DFT results

- Pt3Cu12Au [P4/mmm]: r²SCAN states at the Fermi level per eV per atom of its element (Pt 5d) 0.22, states at the Fermi level per eV per atom of its element (Cu 3d) 0.13, states at the Fermi level per eV per atom of its element (Au 5d) 0.048
- Y3CoIn3Ge2 [P-62m]: r²SCAN states at the Fermi level per eV per atom of its element (Y 4d) 0.40, states at the Fermi level per eV per atom of its element (Co 3d) 0.31, states at the Fermi level per eV per atom of its element (In 5s) 0.014, states at the Fermi level per eV per atom of its element (In 5p) 0.10, states at the Fermi level per eV per atom of its element (Ge 4s) 0.009, states at the Fermi level per eV per atom of its element (Ge 4p) 0.073
- AgAl₃Sc₃Sn₂ [P6̄2m]: r²SCAN states at the Fermi level per eV per atom of its element (Sc 3d) 0.83, states at the Fermi level per eV per atom of its element (Ag 4d) 0.099, states at the Fermi level per eV per atom of its element (Al 3p) 0.20, states at the Fermi level per eV per atom of its element (Sn 5s) 0.020, states at the Fermi level per eV per atom of its element (Sn 5p) 0.22
- Ti₂V₂Zn [I4/mmm]: r²SCAN states at the Fermi level per eV per atom of its element (Ti 3d) 1.14, states at the Fermi level per eV per atom of its element (V 3d) 1.01, states at the Fermi level per eV per atom of its element (Zn 3d) 0.022
- AlCu₄Pt₅ [P4/mmm]: r²SCAN states at the Fermi level per eV per atom of its element (Pt 5d) 0.53, states at the Fermi level per eV per atom of its element (Cu 3d) 0.30, states at the Fermi level per eV per atom of its element (Al 3p) 0.19
- As₂P₃TeY₆ [C2/m]: r²SCAN states at the Fermi level per eV per atom of its element (Y 4d) 0.27, states at the Fermi level per eV per atom of its element (As 4s) 0.001, states at the Fermi level per eV per atom of its element (As 4p) 0.055, states at the Fermi level per eV per atom of its element (P 3p) 0.045, states at the Fermi level per eV per atom of its element (Te 5s) 0.001, states at the Fermi level per eV per atom of its element (Te 5p) 0.052
- B₄Mn₄Y [P2/c]: r²SCAN states at the Fermi level per eV per atom of its element (Y 4d) 0.22, states at the Fermi level per eV per atom of its element (Mn 3d) 0.57, states at the Fermi level per eV per atom of its element (B 2p) 0.090
- Sr2Pd3Bi5 [Cmc21]: r2SCAN+rVV10 states at the Fermi level per eV per atom of its element (Sr 4d) 0.23, states at the Fermi level per eV per atom of its element (Pd 4d) 0.18, states at the Fermi level per eV per atom of its element (Bi 6s) 0.043, states at the Fermi level per eV per atom of its element (Bi 6p) 0.39